Simulation summary

- bismuth tin telluride (Bi2Sn3Te6) (space group R-3m): r2SCAN+rVV10 (remark: without LO-TO splitting) highest phonon wavenumber at q = 0 (without LO–TO splitting) 140 cm⁻¹
- B3N3H3Br3 (space group Pnma): r2SCAN+rVV10 (remark: without LO-TO splitting) highest phonon wavenumber at q = 0 (without LO–TO splitting) 3537 cm⁻¹